Simulation summary

compound & space group & case & method & remark & result \\
\hline
Rb2Mo3As3 & P-6m2 & neutral Rb vacancy (site 1 of 2), 32-atom cell & hybrid DFT (HSE06) & - & electronic density of states near the Fermi level (within about 0.4 eV) 0.351 states/eV per atom \\
monoclinic PtAg₂ & P2/m & - & DFT (r2SCAN) & - & a 7.021 Å; cell length b 2.825 Å; c lattice constant 9.966 Å; ρ 13.81 g/cc; average nearest-neighbor distance ⟨dNN⟩ 2.799 Å; conventional unit-cell parameter β 91.00 degrees \\
rhombohedral MnHgTe₂ & R3̄m & gallium substitutional on mercury (GaHg), 1 in every 7 substituted & DFT (PBEsol) & - & a 3.856 Å; c lattice constant 22.86 Å; doped-site bond distance d_avg, averaged over the 6 nearest neighbours 3.168 Å; ΔV/V (per-atom volumes) -0.594 % \\
φ-AgIn₂ & - & scandium substitutional on silver (ScAg), 1 in every 8 substituted & PET-MAD-S 1.6 (machine-learned potential) & - & substitutional energy -0.59 eV \\
Nb2Rh & I4/mcm & - & r²SCAN-L & doubtful: it includes the strain energy of another functional's geometry & enthalpy of formation -0.24 eV per atom \\
rhombohedral Pt₃Cu₂ & R3̄m & - & SCAN+rVV10 & - & electronic density of states near the Fermi level (within about 0.4 eV) 0.789 states/eV per atom \\
tetragonal Ti₃Ir₂Pt & P4/mmm & (1 1 0) surface, slab thickness = 8.1 Å & SOGGA & doubtful: it includes the strain energy of another functional's geometry & surface energy γ 2.63 J m⁻² \\
La3CSb & P63/mmc & Bi substituting for Sb, 1 in 6 & v2-sregTM & - & electronic density of states near the Fermi level (within about 0.4 eV) 0.819 states/eV per atom \\
La₂Ti₂O₇ & - & (110) film, around 12 Å in thickness, indices relative to the ordered structure's axes & mBEEF & - & calculated band gap Eg 4.42 eV \\
MgCN2 & R-3m & Cr substituting for Mg, 1 in 16 & hybrid DFT (HSE06) & doubtful & calculated max. energy gap near EF 2.314 eV \\
monoclinic TiTa₂W₄ & C2/m & - & PET-MAD-S 1.6 (machine-learned potential) & - & average volume per atom 16.6 A^3/atom \\
orthorhombic ordered Sn₀.₂Ge₀.₄Si₀.₄ & Imm2 & - & DFT (r2SCAN) & - & a 4.064 Å; cell length b 4.067 Å; c lattice constant 28.91 Å \\